First-principles data

We ran HSE06 on Irᵢ in ZB gallium monoarsenide (charge +2, spin 1/2, about Cs symmetry, nucleus: As with 1 Ir at 2.42 Å and 3 Ga at 2.47 to 2.51 Å, 2.42 Å from the atom with the most spin, mean of 2 alike) and found that its quadrupole coupling constant e²qQ/h of ⁷⁵As is 66.4 MHz, its quadrupolar asymmetry parameter ηQ is 0.42, its atomic spin population (Voronoi partitioning) is 0.045 electrons, its Np↑ − Np↓ in the atom's PAW sphere is 0.013 electrons and its Nd↑ − Nd↓ in the atom's PAW sphere is 0.003 electrons.